Compound  Symmetry  Case  Theory  Remark  Density of electronic states g(E) within roughly 0.2 eV on either side of the Fermi level [states/eV per atom]
Mg₂PdAu₆  C2/m, No. 12  (010) surface, 7.9 Å thin film  rev-vdW-DF2  doubtful  0.350